| Crystal | Case | Theory | Remark | Result |
|---|---|---|---|---|
| low-density amorphous InGaZnO4 (5.53 g/cm³) | interstitial H (charge -1) | r2SCAN meta-GGA | not checked against measurements; a learned potential made the glass; without the cell's charged background, about 0.2 eV higher per unit of positive charge; with the core hole its sign may differ; some sites include a lasting rearrangement of the glass; most sites probably have a lower form | initial-state O 1s binding-energy shift (averaged over the O within 4 Å of the defect, relative to the same atoms without it, mean over 32 sites) -0.17 eV; initial-state O 1s binding-energy shift (averaged over the O within 4 Å of the defect, relative to the same atoms without it, lowest of 32 sites) -0.27 eV; initial-state O 1s binding-energy shift (averaged over the O within 4 Å of the defect, relative to the same atoms without it, highest of 32 sites) 0.04 eV |
| Ga2O3 in the amorphous phase | O atom (bonded to 3 Ga; 3.15 Å from the defect) at interstitial H (charge -1; as a hydroxyl; nearest metals Ga at 2.4 Å, Ga at 2.4 Å, Ga at 2.9 Å, Ga at 3.3 Å and Ga at 3.4 Å) | r2SCAN meta-GGA | not checked against measurements; a learned potential made the glass; metals trap two of the electrons; includes a lasting rearrangement of the glass; without the cell's charged background, about 0.2 eV higher per unit of positive charge; with the core hole its sign may differ | initial-state O 1s binding-energy shift (relative to its element's mean in the defect-free film) 0.78 eV; initial-state O 1s binding-energy shift (relative to the same atom without the defect) 0.19 eV |
| In-Ga-O in the amorphous phase (In:Ga at. ratio 1:5) | O atom (bonded to 1 In and 2 Ga; 3.66 Å from the defect) at interstitial H (charge -1; as a hydroxyl; nearest metals Ga at 2.3 Å, Ga at 2.5 Å, Ga at 2.6 Å, Ga at 2.7 Å and Ga at 2.9 Å) | r2SCAN meta-GGA | not checked against measurements; a learned potential made the glass; metals trap two of the electrons, and in HSE06 such forms are almost never as stable as charge +1; includes a lasting rearrangement of the glass; without the cell's charged background, about 0.2 eV higher per unit of positive charge; with the core hole its sign may differ | initial-state O 1s binding-energy shift (relative to its element's mean in the defect-free film) -0.20 eV; initial-state O 1s binding-energy shift (relative to the same atom without the defect) -0.02 eV |
| Ga-Zn-O in the amorphous phase (Ga:Zn at. ratio 1:1) | O atom (bonded to 1 Ga and 3 Zn; 3.24 Å from the defect) at an O vacancy holding one H (charge -1; as H on metal; the missing O was bonded to 1 Ga and 2 Zn; nearest metals Zn at 1.5 Å, Zn at 2.1 Å, Ga at 2.7 Å, Ga at 2.9 Å and Ga at 3.4 Å) | r2SCAN meta-GGA | not checked against measurements; a learned potential made the glass; metals trap two of the electrons; without the cell's charged background, about 0.2 eV higher per unit of positive charge; with the core hole its sign may differ | initial-state O 1s binding-energy shift (relative to its element's mean in the defect-free film) 0.40 eV; initial-state O 1s binding-energy shift (relative to the same atom without the defect) -0.20 eV |